DFT results

Task: estimate the r²SCAN result for a P substitutional on O (P_O) in InGaZnO4 (space group P2/m) (with its cations ordered, on the O site with 3 In + 1 Zn neighbours at a mean 2.12 Å, net spin 0 μB at charge +7 and 1 μB at charge +6, in a metastable form at charge +6) (remark: it has rearranged away from the named sites; one charge is never the lowest (negative U); an unsure charge correction; from an extrapolated curve; such values missed their lab check).
Answer: structural relaxation energy of the q = +6 state from the atomic positions of the q = +7 state 0.91 eV and mean number of phonons emitted (Huang–Rhys factor) on relaxing in charge state +6 from the charge +7 geometry 48